formula, symmetry, system, functional, remark, result, lab value
Ca2Rh3Zn, R-3m, +1% uniaxial strain along [0001], WC, -, density of states within about 0.2 eV of the Fermi level 0.934 states/eV per atom, -
Ga5BP4Sb2, P3m1, -, PET-OMAD-S (machine-learned potential), -, formation energy -0.06 eV/atom, -
Ru2ScBP, Cmcm, on the lattice of YRu2BP, r²SCAN, -, bulk modulus 156 GPa, -
PdNiPt10, Cm, -, HSE06, -, density of states within about 0.4 eV of the Fermi level 0.729 states/eV per atom; spin polarisation near the Fermi level -25.01 %; largest spin moment on one atom 1.523 μB, -
Ta2Se3, P21/m, -, PBEsol, -, volume 19.4 Å³/atom, -
Pt3NiZn, Cmcm, spins ferromagnetic, PBEsol, -, formation energy -0.27 eV/atom, -
PdPt2NiSi4, Pm, -, LAK, doubtful: it includes the strain energy of another functional's geometry, formation energy -0.46 eV/atom, -
WMoV4Ti2Si4, Cm, -, PBEsol, -, volume 13.7 Å³/atom, -
TaRuPb2O6, P4/mmm, +2% biaxial strain in the (110) plane, HSE12s, -, magnetic moment 0.10 μB/atom, -
Li2HCl, R-3m, +1% biaxial strain in the (0001) plane, PET-OMat-S (machine-learned potential), without LO-TO splitting, highest zone-center phonon 749 cm-1, -
AgInSe2, P-421m, -, PET-OMat-S+D3(BJ) (machine-learned potential), -, bulk modulus 52 GPa, "AgInSe2 (chalcopyrite, I-42d): bulk modulus = 42 GPa"
InCuIrHf, F-43m, -, PET-OMat-S (machine-learned potential), -, longitudinal speed of sound in a polycrystal 3.884 km/s; transverse speed of sound in a polycrystal 1.583 km/s; elastic Debye temperature 207.6 K, -
Pd8Mn, I4/mmm, spins alternating (101) planes, PBEsol, -, magnetic moment 0.00 μB/atom, -
L12 PtNi3, Pm-3m, -, LDA, -, magnetic moment 0.54 μB/atom, "saturation moment per atom = 0.38 μB (Cu3Au type (L1_2), ordered, annealed, ordered; extrapolated to 0 K)"
TeSe, P1, -, PET-OMAD-S (machine-learned potential), -, volume 27.5 Å³/atom, -
CrN, I4/mmm, -1% uniaxial strain along [100], MACE-MPA-0 (machine-learned potential), -, "energy relative to the unstrained cell 0.101 meV/atom; uniaxial stress, positive in tension -0.402 GPa", -